Computed values

DFT (PBEsol) gives Au₂SnSb₂ (space group R-3m, no. 166) (remark: without LO-TO splitting) a highest zone-center phonon frequency of 124 cm⁻¹.
DFT (PBEsol) gives NaBeAs (space group P-6m2, no. 187) a formation energy of -0.35 eV per atom.
DFT (PBEsol) predicts that RhIn₆ (space group P4/mmm, no. 123) has a computed band gap of 0.00 eV.
TM gives SiPt (space group Pm-3m) a density of states within about 0.4 eV of the Fermi level of 0.347 states/eV per atom.
BEEF-vdW predicts that ZrTiBSe (space group P-6m2, no. 187) has a formation energy of -0.96 eV per atom.
DD-PBE0 predicts that Rb₄TeHI (space group I4mm, no. 107) has a computed band gap of 4.00 eV.
PET-OMAD-S (machine-learned potential) gives TaNb2HfN4 (space group Pmm2) (remark: without LO-TO splitting) a highest zone-center phonon frequency of 560 cm⁻¹.
DFT (PBEsol) predicts that CsRbHgGeSe4 (space group I222) has a hole mass (harmonic mean over directions) of 0.579 m_e, a shear modulus (Hill average) of 8.86 GPa, a Young's modulus (Hill average) of 23.33 GPa, a highest zone-centre vibration of the computed cell of 264.1 cm⁻¹, an energy of mixing from Rb2HgGeSe4 and Cs2HgGeSe4 in the I-42m structure of 2.263 meV/atom and a Poisson's ratio (Hill average) of 0.316.
r2SCAN meta-GGA predicts that Ba₂ZrTaO₆ (space group Fm-3m, no. 225) has a bulk modulus of 178 GPa.
DFT (PBEsol) predicts that Mg2SnGeN4 (space group Pmn21) (-1.5% uniaxial strain along [100]) has a computed smallest direct gap of 1.452 eV.
r2SCAN meta-GGA predicts that Y3Si2N3O4 (space group I-4m2) (on the lattice of La3Si2N3O4) has a mean distance to the nearest neighbour of 2.067 Å and a mean distance from the Y site to its first shell of neighbours of 2.630 Å.
PET-OMAD-S+D3(BJ) (machine-learned potential) predicts that ZrOsIrAl (space group F-43m, no. 216) (remark: without LO-TO splitting) has a highest zone-center phonon frequency of 300 cm⁻¹.
PET-MAD-S 1.6 (machine-learned potential) gives In₂Al₂NAs₃ (space group P3m1, no. 156) a lowest optical phonon at the zone centre (negative if imaginary) of 47.03 cm⁻¹.
WC gives half-Heusler TiRhSb a mean electron effective mass of 0.64 electron masses.
PET-OMat-S (machine-learned potential) gives NiPdP (space group P-62m) a volume of 13.1 Å³ per atom.
MS-PBEl gives AgMnO₂ (space group C2/m, no. 12) (remark: not the ground state) a largest spin moment on one atom of 3.710 μB.
r2SCAN meta-GGA predicts that Cd₃Se₂Te (space group P3m1, no. 156) has a computed smallest direct gap of 0.582 eV.
r2SCAN+SOC predicts that Pr₂CuNi₃B₄ (space group C222, no. 21) has a net magnetic moment of 0.52 μB per atom.
MACE-MPA-0 (machine-learned potential) gives Rh₂In₃ (space group P-3m1, no. 164) a shear modulus (Hill average) of 44.26 GPa, a Young's modulus (Hill average) of 115.2 GPa, an elastic constant C11 of 150.6 GPa, an elastic constant C12 of 68.37 GPa, an elastic constant C13 of 61.70 GPa and an elastic constant C33 of 187.0 GPa.
PET-OMat-S (machine-learned potential) predicts that MgZn3Si2S8 (space group R-3m) has a formation energy of -0.62 eV per atom.
DFT-LDA gives InAl6P6As (space group R3m) (remark: doubtful: it includes the strain energy of another functional's geometry) a formation energy of -0.51 eV per atom.
r2SCAN meta-GGA predicts that LaAu₂Zn₂B (space group P4/mmm, no. 123) (keeping the LaRh₂Zn₂B lattice) has a mean distance to the nearest neighbour of 2.321 Å and a mean distance from the Au site to its 2 nearest neighbours of 2.066 Å.
HSE06 hybrid DFT gives SnGe₄Si (space group Imm2, no. 44) (under an applied pressure of 3 GPa) a computed smallest direct gap of 0.659 eV.
WC gives NaCd₂GaSe₃S (space group Cm, no. 8) a computed smallest direct gap of 1.063 eV.